First-principles data

Task: estimate the harmonic transition-state theory on r²SCAN+rVV10//rev-vdW-DF2 result for the reaction Ru(cymene)(chd)* → Ru(cyclo[CH2CHCHCHCHCH])(cymene)* + H* on Ru(10-15) precovered with 0.6 cymene per nm² (1.69 nm² cell, chd: 1,3-cyclohexadiene, cymene: p-cymene) (remark: the same calculation in rev-vdW-DF2 missed its lab check on clean surfaces' barriers; an adsorbate's ring lies on the surface, and has nearly left its metal; it may split as it lands; the barrier may be far too high, as the path may not begin at the reactant's lowest pose; the layer rearranges into a higher form than its reference, and a lower one may exist; the search may have missed a lower arrangement of the layer; may be too fast, as any rise to the separated fragments isn't counted).
Answer: log10(kf/s⁻¹) at 200 °C 8.0, log10(kf/s⁻¹) at 300 °C 9.0 and log10(kf/s⁻¹) at 400 °C 9.6

Q: What does r²SCAN ΔSCF on r²SCAN+rVV10 geometries give for an N atom (in C4H12N2Si; bonded to 2 C and Si) of reacted SiH2(NMe2)2 (split into C4H12N2Si (on Ir) and 2 × H (on Ir)) on clean Ir(111) (surface coverage 0.98 nm⁻²) (remark: not checked against measurements; other products may be lower)?
A: The core-level N 1s binding-energy shift (relative to N bonded to 2 C and Si in gaseous SiH2(NMe2)2, after adding the adsorbate-free surface's work function) is -0.26 eV, the initial-state part of the N 1s shift (relative to N bonded to 2 C and Si in gaseous SiH2(NMe2)2, after adding the adsorbate-free surface's work function) is 1.81 eV and the final-state (screening) part of the N 1s shift (relative to N bonded to 2 C and Si in gaseous SiH2(NMe2)2, after adding the adsorbate-free surface's work function) is -2.07 eV.

Task: estimate the r2SCAN result for the (110) surface of tetragonal iridium dioxide (IrO2) in P42/mnm (rutile structure, 15.9 Å thick slab, O-terminated on both sides, relaxed in a (1×1) surface cell, cleaved between atomic planes 0.74 Å apart, O atom 1.15 Å below the topmost atom) (remark: may be of another magnetic state).
Answer: z − z_bulk (z along the outward surface normal) 0.04 Å, lateral displacement relative to the bulk-terminated position 0.00 Å, partial charge from Bader analysis -0.92 e and closest O-Ir contact 1.959 Å

Task: estimate the ωB97X-D3(BJ) result for gaseous NbOCp(CO)3.
Answer: magnitude of the dipole moment 3.62 D

Task: estimate the HSE06 result for interstitial H in amorphous In-Ge oxide (In:Ge = 5:1) (mean over samples) (remark: a learned potential made the glass; not checked against measurements; the RPA puts such levels lower in energy).
Answer: conduction band minimum minus the (+1/-1) transition level from the lowest formation energy over sites in each charge state (only the hydride included for -1) -1.23 eV

Task: estimate the LAK on r²SCAN geometries result for a Ga atom (neighbours O at 1.82, 1.88 and 1.98 Å; H at 2.13 Å; nearest metal Ga at 3.06 Å; 1.82 Å from the defect) with the most spin in its sphere at an O vacancy holding one H (charge 0; as H on metal; the missing O was bonded to 1 In and 2 Ga; nearest metals Ga at 1.8 Å, Ga at 1.9 Å, In at 2.5 Å, In at 3.3 Å and Ga at 3.4 Å) in amorphous In-Ga oxide (In:Ga = 1:2) (remark: a learned potential made the glass; this form is never the stable one in HSE06).
Answer: s-orbital spin population in the atom's PAW sphere 0.119 electrons, p-projected spin density integrated over the atomic PAW sphere 0.094 electrons and net spin of d character in the atom's projector augmented-wave sphere 0.004 electrons

Task: estimate the ωB97M-V/C-PCM//B3LYP-D4 with no outer waters and a literature proton hydration energy result for aqueous-phase dissociation according to [Ba(C4H5O6)(H2O)8]⁺ ⇄ H⁺ + [Ba(C4H4O6)(H2O)6] + 2 H2O (ligand, in any protonation state: L-tartrate) (remark: the same calculation in ωB97M-V/SMD missed its lab check).
Answer: pK_a at 25 °C 1.9

Q: What does RPBE//r²SCAN+rVV10 give for the removal of one surface atom as SiO(g) on restructured form of adsorbate-free C54-TiSi2(001) after adsorbing 23.0 O per nm² (simulation cell with a 1.57 nm² cross-section parallel to the surface) (remark: not checked against measurements; a rebuilt layer, which a real surface needn't reach; an upper bound)?
A: The energy of removal at the most favourable site found, using surface ligands where any are needed is 4.15 eV.